Simulation summary

PBEsol ΔSCF on r²SCAN+rVV10 geometries run on bare Rh(111), surface Rh atom (bonded to H and 9 Rh, and to C of the adsorbate; level with the adsorbate-free surface's top heavy atom; one of 2 alike) beside reacted GaEt3 (split into C2H5Ga (on Rh) and 2 × C2H5 (on Rh)), coverage 1.01 per nm² (remark: its lab check passed, but had no case like this; other products may be lower) finished: core-level Rh 3d5/2 binding energy (from the Fermi level, calibrated to one measured line) = 306.96 eV, core-level Rh 3d5/2 binding-energy shift (relative to the substrate's own line) = -0.26 eV